## (101) orthorhombic strontium stannate surface (space group #62)
r2SCAN meta-GGA results
surface energy per unit area: 1.33 J/m2

## (10-10) cinnabar mercuric telluride surface (space group #152)
r2SCAN+rVV10 results
surface energy per unit area: 0.29 J/m2

## (001) CsBi2CuSe4 surface (space group #36)
r2SCAN+rVV10 results
surface energy per unit area: 0.37 J/m2

## (331) MgPdIn surface (space group #216)
GGA-PBEsol results
surface energy per unit area: 0.96 J/m2